DFT results

* SiMe3Cl adsorbed on Ru(0001), with a quarter layer of O in hcp hollows (2×2), intact molecule, surface coverage 0.99 nm^-2: r2SCAN+rVV10 (remark: at best metastable, as a reacted form is lower in r2SCAN+rVV10) net QTAIM charge of the adsorbate 0.07 e, ΔΦ_ads -1.23 eV
* MoF on F-precovered Mo(110) (3.6 F/nm²), in-plane cell area 1.12 nm²: rev-vdW-DF2 net atoms-in-molecules (AIM) charge of the adsorbate -0.12 e, work-function difference between the surface with and without the adsorbate 0.62 eV, maximum harmonic vibrational wavenumber of the adsorbate 615 cm⁻¹